Simulation summary

r2SCAN+rVV10 gives Pm-3m LaPb3(100) on Fd-3m C(100) a d_min (film–substrate) of 2.56 Å and an interface dipole Δ of -2.53 eV.